{"formula": "initially clean Al(111) with 4.8 F atoms added per nm²", "case": "recoil ejection of AlF from the surface, AlF with its shared ligands kicked outward normal to the surface, its Al bonded to 8 surface Al atoms and its F atoms making 1 bonds to surface Al, Al 4.36 Å under the uppermost atom, 0.83 nm², 0 K, one run at 5.486 eV recoil", "xc": "r2SCAN molecular dynamics", "maximum pull-back force F_max(AlF) [eV/Å]": 3.29, "distance risen by the AlF when the restoring force peaks [Å]": 1.08, "emission angle θ with respect to the surface normal as the AlF comes clear [°]": 14, "parallel kinetic energy E_∥ of AlF on clearing the surface [eV]": 0.01, "E_kin (rot. + vib.) of the outgoing AlF as it escapes the surface [eV]": 0.29, "kinetic energy in the slab upon escape of the AlF species [eV]": 0.53}